{"compound": "O_i point defect near the interface of a-HfO2 on a-InGaZnO4", "system": "5.5 Å deep in the a-HfO2 layer measured from interface 2, with bonds to 2 Hf and 1 O when charged +2, and to 3 Hf when charged -2", "method": "HISS", "remark": "one site in one model; a metastable level in HSE06; not converged with the cell's size; its depth differs with its charge; the same calculation in HSE06 missed its lab check", "transition level above valence band of amorphous InGaZnO4 (-1/-2) [eV]": 2.42}
{"compound": "near-interface N_O in an a-SiO2/a-InGaZnO4 stack", "system": "distance to interface 1 = 3.0 Å, in a-InGaZnO4, nearest neighbors 1 × Ga, 1 × In, 2 × Zn", "method": "r²SCAN", "remark": "one site in one model; a metastable level in HSE06; the glass itself may hold the carrier; includes a wider rearrangement of the stack; not converged with the cell's size; its depth differs with its charge; the same calculation in HSE06 missed its lab check", "transition level above valence band of amorphous InGaZnO4 (+2/+1) [eV]": 0.35, "transition level above valence band of amorphous InGaZnO4 (+1/0) [eV]": 1.41}
{"compound": "H_i point defect near the interface of a-Al2O3 on a-InGaZnO4", "system": "host a-Al2O3, depth from interface 2: 5.2 Å, bonded neighbors: 1 O at q = +1, 1 Al at q = -1", "method": "TASK", "remark": "one site in one model; one charge is only metastable; its depth differs with its charge; the same calculation in HSE06 missed its lab check", "transition level above valence band of amorphous InGaZnO4 (+1/-1) [eV]": 2.92}